crystal; system; theory; remark; Ir 4f7/2 core-level binding energy relative to E_F (calibrated against one experimental peak) [eV]; ΔBE(Ir 4f7/2) vs. the substrate peak [eV]; initial-state contribution to the Ir 4f7/2 core-level shift relative to the substrate peak [eV]; Ir 4f7/2 core-level shift from the substrate line (final-state part only) [eV]
adsorbate-free Ir(111); "surface Ir atom (bonded to 9 Ir, and to Cl of the adsorbate; level with the adsorbate-free surface's top heavy atom; one of 4 alike) beside reacted WOCl4 (split into Cl3OW (on Ir) and Cl (on Ir)), adsorbed at a surface density of 0.98 × 10¹⁴ per cm²"; r²SCAN ΔSCF on r²SCAN+rVV10 geometries; "its lab check passed, but had no case like this; other products may be lower"; 60.47; -0.33; -0.33; 0.00